Mn2TiS6 (P-3m1, #164), phosphorus substitutional on sulfur (P_S) (site 2 of 3), 1 of 24 replaced by HSE06 hybrid DFT => net spin magnetisation per cell 23.02 μ_B, maximum spin magnetic moment on a single atom 3.549 μ_B
Sr2MnGe2O7 (P-421m), N substituting for O (site 2 of 3), 1 in 28 by r2SCAN+rVV10 => net spin magnetisation per cell 19 μ_B, maximum spin magnetic moment on a single atom 4.165 μ_B
Ti3Cu2O8 (C2/m, #12), antimony substitutional on titanium (Sb_Ti) (site 1 of 2), 1 of 6 replaced by r2SCAN meta-GGA (remark: not the ground state) => net spin magnetisation per cell 3 μ_B, maximum spin magnetic moment on a single atom 0.567 μ_B
AlGaMgO4 (C2/m, #12), neutral gallium monovacancy (V_Ga), cell size N_atoms = 42 by r2SCAN+D3(BJ) => net spin magnetisation per cell 3 μ_B, maximum spin magnetic moment on a single atom 0.638 μ_B
rock-salt CrN, indium substitutional on chromium (In_Cr), 1 of 16 replaced by GGA-PBEsol (remark: not the ground state; doubtful) => net spin magnetisation per cell 28.99 μ_B
karrooite (Ti2MgO5) (Cmcm, #63), indium substitutional on titanium (In_Ti), 1 of 12 replaced by GGA-PBEsol => net spin magnetisation per cell 0.997 μ_B, maximum spin magnetic moment on a single atom 0.311 μ_B
VSc2O5 (I-4, #82), gallium substitutional on vanadium (Ga_V) (4-fold site), 1 of 5 replaced by HSE12 => net spin magnetisation per cell 3 μ_B, maximum spin magnetic moment on a single atom 0.661 μ_B
Bi2SO6 (C2/c, #15), hydrogen substitutional on oxygen (H_O) (site 1 of 3), 2.78% H-doped by vdW-DF-C09 => net spin magnetisation per cell 1 μ_B, maximum spin magnetic moment on a single atom 0.570 μ_B